| compound | space group | system | theory | result |
|---|---|---|---|---|
| AuGaTiZn | Pmmm, no. 47 | Cu-for-Zn substitution, 1 in 8 | BEEF-vdW | density of states within about 0.4 eV of the Fermi energy 0.652 states/eV per atom |
| Ca3Sn5 | Cmcm, no. 63 | - | DFT-r2SCAN | density of states within about 0.4 eV of the Fermi energy 0.363 states/eV per atom; G_VRH 19.67 GPa; VRH Young's modulus 50.63 GPa; Voigt-Reuss-Hill Poisson ratio ν_VRH 0.287; longitudinal acoustic velocity (polycrystalline average) 3.545 km/s; transverse elastic wave velocity in the polycrystal 1.938 km/s |